| crystal | symmetry | system | functional | remark | calculated band gap [eV] | experimental value |
|---|---|---|---|---|---|---|
| ordered HfSn0.5Si0.5O4 | I-4m2 | uniaxial [110] strain of -2.4% | PBE | - | 3.39 | - |
| GaAlPSb | R3m | +1.5% biaxial strain in the (10-10) plane | HSE06 | doubtful: the step to a band edge, which was taken from another method's bands, may not hold here | 0.77 | - |
| AlBN2 | P-4m2 | - | GW (G0W0@PBE) | - | 4.45 | - |
| As2Se3 | - | 2D sheet, under an in-plane biaxial strain of +1.6% | PBE+D3 | - | 1.73 | - |
| cubic K2PtBr6 | Fm-3m | - | PBE0@PBE | - | 2.78 | - |
| ordered InSb0.75P0.25 | P-43m | - | HSE03 | - | 0.00 | - |
| ordered Ge0.5Si0.5C | P3m1 | in the SnSiC2 lattice | HSE06@PBE | - | 2.50 | - |
| MgSiO3 | R3c | - | PBE+D3(BJ) | - | 5.16 | MgSiO3 (enstatite, Pbca): band gap = 8.8 eV (300 K, normal-incidence specular reflectance) |
| cubic AlN | F-43m | - | PBE0 | - | 5.28 | band gap = 5.4 eV (zincblende, 298 K) |
| Be3MnCoZn3 | P-4m2 | [110]–[001] shear strain: +4.5% | LDA | - | 0.00 | - |
| BN | F-43m | +1% biaxial strain in the (001) plane | GW (G0W0@PBE) | - | 5.75 | unstrained BN (cubic, F-43m): band gap = 6.1 eV (single crystal, indirect, absorption onset, reflectance and transmittance) |
| ordered Sr0.5Ca0.5Hf0.5Zr0.5O3 | F-43m | - | HSE06@PBE | - | 5.38 | - |